Computed values

Compound & Symmetry & Case & Method & Result \\
\hline
PbTi$_{2}$SnO$_{6}$ & P4/mmm & under an applied pressure of 12 GPa & SevenNet-l3i5 (machine-learned potential) & lowest optical phonon frequency at Γ (imaginary shown as negative) -145.5 cm-1 \\
Ba$_{3}$EuSi$_{8}$ & Cmmm & - & SevenNet-l3i5 (machine-learned potential) & lowest optical phonon frequency at Γ (imaginary shown as negative) -54.92 cm-1 \\
In$_{4}$P$_{2}$AsSb & P$\bar{4}$m2 & -1.5% (001) biaxial strain & MACE-MPA-0 (machine-learned potential) & lowest optical phonon frequency at Γ (imaginary shown as negative) 44.04 cm-1 \\
Li$_{2}$NaPb & Fm$\bar{3}$m & - & r²SCAN & lowest optical phonon frequency at Γ (imaginary shown as negative) 132.4 cm-1 \\
BN & - & sheet, -2.4% uniaxial strain along a shortest lattice vector & Tersoff (force field) & lowest optical phonon frequency at Γ (imaginary shown as negative) 874.3 cm-1 \\
ZrV$_{4}$N$_{5}$ & I4/mmm & - & PET-OMat-S (machine-learned potential) & lowest optical phonon frequency at Γ (imaginary shown as negative) -47.70 cm-1 \\
Cs$_{2}$FBr & Fm$\bar{3}$m & - & GGA-PBEsol & lowest optical phonon frequency at Γ (imaginary shown as negative) -57.23 cm-1; mean high-frequency relative permittivity 2.874; zero-frequency electronic refractive index (directional average) 1.695; birefringence (n$_{e}$ − n$_{o}$) 0.000 \\
CaBe$_{2}$As$_{2}$ & P$\bar{3}$m1 & +2% strain along [0001], no Poisson relaxation & PET-OMAD-S+D3(BJ) (machine-learned potential) & lowest optical phonon frequency at Γ (imaginary shown as negative) 94.67 cm-1 \\
Ge2STe & Pm & +3% shear strain between [001] and [010] & CHGNet 0.3.0 (machine-learned potential) & lowest optical phonon frequency at Γ (imaginary shown as negative) 33.02 cm-1 \\
RuNb$_{2}$N$_{3}$ & P$\bar{6}$2m & - & PET-OMAD-S (machine-learned potential) & lowest optical phonon frequency at Γ (imaginary shown as negative) -235.3 cm-1 \\
TaSiC2 & R3m & - & MACE-MPA-0 (machine-learned potential) & lowest optical phonon frequency at Γ (imaginary shown as negative) 131.9 cm-1 \\
Y2In3BP6 & Cm & - & PET-OMat-S (machine-learned potential) & lowest optical phonon frequency at Γ (imaginary shown as negative) -194.0 cm-1 \\
MgZnSe$_{2}$ & P3m1 & +1.5% strain applied along the [0001] axis & GGA-PBEsol & lowest optical phonon frequency at Γ (imaginary shown as negative) 50.70 cm-1; mean high-frequency relative permittivity 5.990 \\
cubic ZrO$_{2}$ & - & under an applied pressure of 4 GPa & GGA-PBE & lowest optical phonon frequency at Γ (imaginary shown as negative) 238.7 cm-1 \\
O3-NaRhO$_{2}$ & - & +1.5% (0001) biaxial strain & GGA-PBEsol & lowest optical phonon frequency at Γ (imaginary shown as negative) 170.2 cm-1; mean high-frequency relative permittivity 7.010; zero-frequency electronic refractive index (directional average) 2.648 \\
TlAgNiF$_{4}$ & I4mm & - & PET-OMat-S (machine-learned potential) & lowest optical phonon frequency at Γ (imaginary shown as negative) -32.54 cm-1 \\
CuInB2C2 & P-3m1 & - & PET-OMat-S (machine-learned potential) & lowest optical phonon frequency at Γ (imaginary shown as negative) -97.10 cm-1 \\
tetragonal TlSe & - & - & r²SCAN & lowest optical phonon frequency at Γ (imaginary shown as negative) 11.86 cm-1 \\
Pb2SeTe & P3m1 & on the lattice of Hg2SeTe & PET-OMat-S (machine-learned potential) & lowest optical phonon frequency at Γ (imaginary shown as negative) 24.91 cm-1 \\
Rb2SnF6 & P-3m1 & - & GGA-PBE & lowest optical phonon frequency at Γ (imaginary shown as negative) 30.60 cm-1; mean high-frequency relative permittivity 2.103; zero-frequency electronic refractive index (directional average) 1.450; birefringence (n$_{e}$ − n$_{o}$) -0.015 \\
CdZn$_{3}$O$_{4}$ & Amm2 & - & WC & lowest optical phonon frequency at Γ (imaginary shown as negative) 49.08 cm-1 \\
CdZnSSe & P3m1 & - & LDA & lowest optical phonon frequency at Γ (imaginary shown as negative) 44.10 cm-1 \\
Ir4GeSi3 & Pmc21 & - & SevenNet-0 (machine-learned potential) & lowest optical phonon frequency at Γ (imaginary shown as negative) 41.56 cm-1 \\
SnGeSe$_{2}$ & Cm & - & GGA-PBE & lowest optical phonon frequency at Γ (imaginary shown as negative) 63.97 cm-1 \\